Calculated properties

compound & space group & theory & result \\
\hline
IrZrSc & No. 62 & r2SCAN & mean Bader basin volume V_Bader of Sc 12.0 Å^3; mean Bader basin volume V_Bader of Zr 15.4 Å^3; mean Bader basin volume V_Bader of Ir 33.6 Å^3 \\
VS2Cl2 & No. 12 & r2SCAN+rVV10 & mean Bader basin volume V_Bader of V 8.7 Å^3; mean Bader basin volume V_Bader of S 22.3 Å^3; mean Bader basin volume V_Bader of Cl 24.7 Å^3 \\
Ga5AuMg6 & No. 65 & r2SCAN & mean Bader basin volume V_Bader of Mg 6.3 Å^3; mean Bader basin volume V_Bader of Au 34.5 Å^3; mean Bader basin volume V_Bader of Ga 29.6 Å^3 \\
Pt4ScLa2Ge3 & No. 115 & r2SCAN & mean Bader basin volume V_Bader of La 21.4 Å^3; mean Bader basin volume V_Bader of Sc 11.1 Å^3; mean Bader basin volume V_Bader of Pt 24.2 Å^3; mean Bader basin volume V_Bader of Ge 16.7 Å^3 \\
GaAu3Pd4 & No. 139 & r2SCAN & mean Bader basin volume V_Bader of Pd 15.4 Å^3; mean Bader basin volume V_Bader of Au 17.5 Å^3; mean Bader basin volume V_Bader of Ga 12.0 Å^3 \\
C14H18ClCuN4S2 & No. 2 & r2SCAN+rVV10 & mean Bader basin volume V_Bader of N 15.1 Å^3; mean Bader basin volume V_Bader of H 5.6 Å^3; mean Bader basin volume V_Bader of Cu 14.3 Å^3; mean Bader basin volume V_Bader of C 10.2 Å^3; mean Bader basin volume V_Bader of S 28.2 Å^3; mean Bader basin volume V_Bader of Cl 31.6 Å^3 \\
HfPdAl & Pnma & r2SCAN & mean Bader basin volume V_Bader of Hf 14.8 Å^3; mean Bader basin volume V_Bader of Pd 28.3 Å^3; mean Bader basin volume V_Bader of Al 8.9 Å^3 \\
MnAuZn4 & P6/mmm & r2SCAN & mean Bader basin volume V_Bader of Mn 12.3 Å^3; mean Bader basin volume V_Bader of Au 21.2 Å^3; mean Bader basin volume V_Bader of Zn 13.6 Å^3 \\
Mo6WV & No. 123 & r2SCAN & mean Bader basin volume V_Bader of V 10.8 Å^3; mean Bader basin volume V_Bader of W 16.8 Å^3; mean Bader basin volume V_Bader of Mo 15.9 Å^3 \\
ZrAsSe & Immm & r2SCAN & mean Bader basin volume V_Bader of Zr 13.5 Å^3; mean Bader basin volume V_Bader of As 23.5 Å^3; mean Bader basin volume V_Bader of Se 24.9 Å^3 \\
Nb3V2B6 & Cmmm & r2SCAN & mean Bader basin volume V_Bader of Nb 12.1 Å^3; mean Bader basin volume V_Bader of V 9.6 Å^3; mean Bader basin volume V_Bader of B 9.1 Å^3 \\
Y6PTe3Se2 & No. 12 & r2SCAN+rVV10 & mean Bader basin volume V_Bader of Y 16.5 Å^3; mean Bader basin volume V_Bader of P 31.6 Å^3; mean Bader basin volume V_Bader of Te 39.8 Å^3; mean Bader basin volume V_Bader of Se 31.9 Å^3 \\
Fe2O3 & Pna21 & r2SCAN+U & mean Bader basin volume V_Bader of Fe 8.1 Å^3; mean Bader basin volume V_Bader of O 12.4 Å^3 \\
GaTi4Se8 & F-43m & r2SCAN & mean Bader basin volume V_Bader of Ga 15.1 Å^3; mean Bader basin volume V_Bader of Ti 10.2 Å^3; mean Bader basin volume V_Bader of Se 29.1 Å^3 \\
In3Pd12Mo & No. 123 & r2SCAN & mean Bader basin volume V_Bader of Mo 13.4 Å^3; mean Bader basin volume V_Bader of Pd 16.1 Å^3; mean Bader basin volume V_Bader of In 14.7 Å^3 \\
Ti6NbGa5 & Immm & r2SCAN & mean Bader basin volume V_Bader of Ti 11.8 Å^3; mean Bader basin volume V_Bader of Nb 19.9 Å^3; mean Bader basin volume V_Bader of Ga 19.9 Å^3 \\
Pd2NbHf3 & No. 123 & r2SCAN & mean Bader basin volume V_Bader of Hf 15.6 Å^3; mean Bader basin volume V_Bader of Nb 21.0 Å^3; mean Bader basin volume V_Bader of Pd 22.1 Å^3 \\
Pd6MgAs2 & No. 12 & r2SCAN & mean Bader basin volume V_Bader of Mg 5.2 Å^3; mean Bader basin volume V_Bader of Pd 17.1 Å^3; mean Bader basin volume V_Bader of As 15.3 Å^3 \\
U2MgCs2Se6 & No. 12 & r2SCAN+rVV10 & mean Bader basin volume V_Bader of Cs 38.4 Å^3; mean Bader basin volume V_Bader of Mg 6.5 Å^3; mean Bader basin volume V_Bader of U 20.7 Å^3; mean Bader basin volume V_Bader of Se 38.0 Å^3 \\
Mn3B4 & Immm & r2SCAN & mean Bader basin volume V_Bader of Mn 8.7 Å^3; mean Bader basin volume V_Bader of B 7.7 Å^3 \\
Ta4WIr5 & P4/mmm & r2SCAN & mean Bader basin volume V_Bader of Ta 12.8 Å^3; mean Bader basin volume V_Bader of W 13.2 Å^3; mean Bader basin volume V_Bader of Ir 18.4 Å^3 \\
half-Heusler AlLiGe & - & r2SCAN & mean Bader basin volume V_Bader of Li 3.5 Å^3; mean Bader basin volume V_Bader of Al 10.4 Å^3; mean Bader basin volume V_Bader of Ge 39.3 Å^3 \\
AgRb2I3 & No. 62 & r2SCAN+rVV10 & mean Bader basin volume V_Bader of Rb 29.2 Å^3; mean Bader basin volume V_Bader of Ag 25.0 Å^3; mean Bader basin volume V_Bader of I 52.3 Å^3 \\
C15 Mg2Pr & - & r2SCAN & mean Bader basin volume V_Bader of Pr 30.6 Å^3; mean Bader basin volume V_Bader of Mg 26.1 Å^3 \\
KBaNbSe4 & P21/m & r2SCAN+rVV10 & mean Bader basin volume V_Bader of K 22.6 Å^3; mean Bader basin volume V_Bader of Ba 27.8 Å^3; mean Bader basin volume V_Bader of Nb 15.6 Å^3; mean Bader basin volume V_Bader of Se 40.3 Å^3 \\
Mg16WAl12 & R3m & r2SCAN & mean Bader basin volume V_Bader of Mg 7.8 Å^3; mean Bader basin volume V_Bader of W 37.4 Å^3; mean Bader basin volume V_Bader of Al 33.0 Å^3 \\
Ag7SeS2F2 & Imm2 & r2SCAN & mean Bader basin volume V_Bader of Ag 20.5 Å^3; mean Bader basin volume V_Bader of Se 26.4 Å^3; mean Bader basin volume V_Bader of S 21.7 Å^3; mean Bader basin volume V_Bader of F 13.6 Å^3 \\
C4O2SCl4 & C2/c & r2SCAN+rVV10 & mean Bader basin volume V_Bader of C 9.1 Å^3; mean Bader basin volume V_Bader of O 18.6 Å^3; mean Bader basin volume V_Bader of S 6.7 Å^3; mean Bader basin volume V_Bader of Cl 30.2 Å^3 \\
C4H18N2O9P2 & P-1 & r2SCAN+rVV10 & mean Bader basin volume V_Bader of C 7.7 Å^3; mean Bader basin volume V_Bader of H 4.0 Å^3; mean Bader basin volume V_Bader of P 2.9 Å^3; mean Bader basin volume V_Bader of O 16.6 Å^3; mean Bader basin volume V_Bader of N 12.7 Å^3 \\
Ca5SrBr12 & No. 12 & r2SCAN+rVV10 & mean Bader basin volume V_Bader of Sr 19.2 Å^3; mean Bader basin volume V_Bader of Ca 13.8 Å^3; mean Bader basin volume V_Bader of Br 41.4 Å^3 \\
AlCo2La2C & No. 71 & r2SCAN & mean Bader basin volume V_Bader of La 23.1 Å^3; mean Bader basin volume V_Bader of Co 20.2 Å^3; mean Bader basin volume V_Bader of Al 15.1 Å^3; mean Bader basin volume V_Bader of C 13.4 Å^3 \\
MnHf4S8 & R-3m & r2SCAN & mean Bader basin volume V_Bader of Mn 11.5 Å^3; mean Bader basin volume V_Bader of Hf 12.4 Å^3; mean Bader basin volume V_Bader of S 26.4 Å^3 \\